First-principles data

crystal & symmetry & system & method & remark & ΔE$_{sub}$ [eV] \\
\hline
Fe7B3 & P63mc & C substituting for B, 1 in 12 & DFT-r2SCAN & doubtful: it includes the strain energy of another functional's geometry & 1.05 \\